Simulation summary

r²SCAN+rVV10 run on adsorbate-free Cu(111), reaction HfCl4 → HfCl3* + Cl* (dissociative adsorption), 0.88 nm² simulation cell finished: Hf-Cl distance at the transition state (a bond that the reaction breaks) = 3.04 Å, lower bound on the transition state's imaginary frequency = 39 cm-1